DFT results

Al₃AsSb₂ [P3m1], (101̄0) biaxial strain, ε = -3%; GW (G0W0 from PBE); calculated energy gap: 0.9 eV
WZ aluminum arsenide, +1.5% shear, axes [0001] and [112̄0]; DFT-PBEsol; total (electronic + ionic) dielectric constant: 12 [experimental value: unstrained AlAs (zincblende, F-43m): static permittivity = 10.1 (298 K)]